Calculations on TiZrHf6N8 [Fm-3m] with PET-OMat-S (machine-learned potential) yield a K0 of 252 GPa.

Calculations on ruthenium sesquioxide (Ru2O3) [C2/c] with DFT-PBE yield a K0 of 248 GPa.